formula; symmetry; system; functional; result
CoNiGeSi3; R3m, No. 160; +0.8% uniaxial strain along [0001]; SevenNet-l3i5 (machine-learned potential); lowest optical phonon at the zone centre (negative if imaginary) 86.08 cm⁻¹
K2NaLiSe2; P-4m2, No. 115; -; DFT-PBEsol; "lowest optical phonon at the zone centre (negative if imaginary) 71.95 cm⁻¹; mean lattice thermal conductivity at 300 K 1.229 W/(m K); lattice thermal conductivity across the c axis at 300 K 1.290 W/(m K); lattice thermal conductivity along the c axis at 300 K 1.106 W/(m K); mean lattice thermal conductivity at 300 K with a single isotope of each element 1.238 W/(m K)"